Calculated properties

## Ti6GaSn2 in P31m
rev-vdW-DF2 results
density of electronic states g(E) within roughly 0.4 eV on either side of the Fermi level: 0.984 states/eV per atom

## Ti2Pt2S3Se5 in Pm
HSE06+D3(BJ) results
density of electronic states g(E) within roughly 0.4 eV on either side of the Fermi level: 0.115 states/eV per atom

## Sr4Ag in Pm-3m, neutral N_i center, cell size N_atoms = 35
HSE06 results
density of electronic states g(E) within roughly 0.4 eV on either side of the Fermi level: 0.777 states/eV per atom

## Ta3W3B4 in C2, neutral V_B center (site 3 of 3), cell size N_atoms = 30
HSE06 results
density of electronic states g(E) within roughly 0.4 eV on either side of the Fermi level: 0.240 states/eV per atom

## Hf3ZrZn2In5 in Pm
r2SCAN results
density of electronic states g(E) within roughly 0.4 eV on either side of the Fermi level: 0.370 states/eV per atom
modulus of rigidity (Hill average): 59.40 GPa
Hill-averaged Young's modulus: 149.0 GPa
mixing enthalpy with respect to P2/m Zr4Zn2In5 and P2/m Hf4Zn2In5: 2.616 meV/atom
Poisson's ratio (Hill): 0.254
longitudinal wave velocity of the polycrystalline aggregate: 4.285 km/s

## ZrRh2Cu in P4/mmm, Pt_Cu center, 1 in every 8 substituted
r2SCAN results
remark: doubtful
density of electronic states g(E) within roughly 0.4 eV on either side of the Fermi level: 0.783 states/eV per atom

## Mg3Y3CuZnGa in P3
r2SCAN+D3(BJ) results
density of electronic states g(E) within roughly 0.4 eV on either side of the Fermi level: 0.691 states/eV per atom

## PdNi7 in R-3m, Cu substituting for Ni (site 3 of 4), 3.57% Cu
PBEsol results
density of electronic states g(E) within roughly 0.4 eV on either side of the Fermi level: 1.486 states/eV per atom
spin polarisation in the vicinity of the Fermi level: -64.29 %
M_tot per cell: 18.23 Bohr magnetons
maximum site-projected spin moment: 0.720 Bohr magnetons